Simulation summary

Calculations on MnNi5 [Cm] with r2SCAN yield an average volume of manganese atoms by Bader partitioning of 10.2 Å³ and an average volume of nickel atoms by Bader partitioning of 11.2 Å³.
With r2SCAN+rVV10, we obtain for KNa5Se3 [Cmcm] a ΔE(VB1–VB2) of 0.00 eV.
Calculations on La2AuGa7 [P4mm] with r2SCAN yield a partial DOS of La 5d states at EF per eV and La atom of 0.33, a partial DOS of La 4f states at EF per eV and La atom of 0.12, a partial DOS of Au 5d states at EF per eV and Au atom of 0.067, a partial DOS of Ga 4s states at EF per eV and Ga atom of 0.053 and a partial DOS of Ga 4p states at EF per eV and Ga atom of 0.18.
With r2SCAN+rVV10, we obtain for Sn4AsTe2S [P2/m] a N(EF) of 0.33 per eV per atom.